Simulation summary

crystal & space group & system & method & result \\
\hline
Ag$_{2}$SeS$_{4}$ & P1 & - & r²SCAN & V/N 26.3 Å³ per atom \\
Zn2Nb2Se5 & P21/c & - & r2SCAN+rVV10 & calculated E$_{g}$^dir 0.30 eV \\
Ti$_{4}$Mn$_{6}$AlGe & Amm2 & - & r²SCAN & max. atomic moment 2.92 μB; saturation magnetic polarisation J$_{s}$ 0.16 T; absolute spin polarisation at the Fermi level 2 % \\
palladium monohydride (PdH) & Fm-3m & - & the relaxation of a second structure type (r2SCAN+rVV10) & DFT energy gap shift ΔE$_{g}$ on adopting the sphalerite (B3) structure 0.00 eV; volumetric change ΔV/V on adopting the sphalerite (B3) structure 7.8 % \\
ScAuSi & F-43m & - & r²SCAN & ΔH$_{f}$ -0.74 eV per atom \\
SrAuSb & P-6m2 & - & G₀W₀@HSE06 with spin-orbit coupling & E$_{inv}$ (G0W0, negative for inverted bands) 0.08 eV; persistent inversion energy in the single-shot GW approximation 0.08 eV \\
Ga$_{2}$Te & P-3m1 & spin polarization neglected & r2SCAN+rVV10 & ΔH$_{f}$ -0.19 eV per atom \\
ZnMn$_{3}$Te$_{4}$ & P-3m1 & - & r2SCAN+rVV10 & max. atomic moment 4.24 μB; saturation magnetic polarisation J$_{s}$ 0.00 T; energy of the lowest non-ferromagnetic order relative to the ferromagnetic state -264 meV per magnetic atom \\